DFT results

compound	space group	system	theory	remark	surface energy [J/m²]
orthorhombic ZnGeN2(100) surface	-	5.5 Å film	PBE	-	1.35
WMoN2 (tungsten molybdenum nitride)	I4mm	(110) surface plane, 8.0 Å film	PBE	-	1.75
t-HfO2(100) surface	-	14.1 Å film	LDA	-	1.50
PdNi	P-6m2	(11-20) surface, 8.1 Å film	RPBE	doubtful: it includes the strain energy of another functional's geometry	1.30
wurtzite BeO	P63mc	(10-10) surface, 18.7 Å film	PW91	doubtful: it includes the strain energy of another functional's geometry	1.34
Ca-Au-Pb compound Ca2Au2Pb	P4/mbm	(100) surface plane, 11.9 Å film	PBEsol	-	0.89
orthorhombic PtSi(010) surface	Pnma	9.0 Å film	optB88-vdW	doubtful: it includes the strain energy of another functional's geometry	1.58
InAlNSb	R3m	(11-20) surface, 7.9 Å film	PBE+D3(BJ)	doubtful: it includes the strain energy of another functional's geometry	0.52
Sc2O3 (scandium oxide)	P-3m1	(0001) surface plane, 5.6 Å film	rigid-ion Morse (force field)	-	0.53
WGeSi(010) surface	Cmcm	8.1 Å film	PW91	doubtful: it includes the strain energy of another functional's geometry	1.73
wolframite NiWO4(001) surface	-	4.9 Å film	r2SCAN	doubtful: it includes the strain energy of another functional's geometry	1.25
Ni-Al-Bi compound Ni2AlBi	Pmn21	(100) surface plane, 3.9 Å film	PBE	doubtful: it includes the strain energy of another functional's geometry	0.91
Ru-Ni compound RuNi	R-3m	(11-20) surface plane, 9.1 Å film	r2SCAN	-	2.78
InScN2 (indium scandium nitride)	Pna21	(010) surface plane, 3.5 Å film	PBEsol	-	1.41
PtPdSi2 (platinum palladium silicide)	Pmc21	(010) surface plane, 6.1 Å film	PBE	-	1.83
Fe-Co-Pt compound FeCo2Pt3	C2/m	(010) surface plane, 7.6 Å film	PET-OMat-S (machine-learned potential)	-	2.17